First-principles data

| Crystal | Space group | System | Functional | Result |
|---|---|---|---|---|
| orthorhombic GeNV3 | Cmcm | - | r²SCAN | volume 11.8 Å³ per atom |
| triclinic C12H11Cl3CoN6 | P-1 | at 2 GPa | r2SCAN+SOC | maximum atom-resolved spin moment 2.552 μB; largest orbital moment magnitude on any atom 0.089 μB |